{"compound": "SrAg2GaSn", "space_group": "I4mm", "method": "DFT (PBEsol)", "formation enthalpy [eV atom⁻¹]": -0.37}
{"compound": "Y3PtAl3Si2", "space_group": "#189", "method": "WC", "electronic DOS in a window of about ±0.2 eV centered on the Fermi energy [states/eV per atom]": 0.397}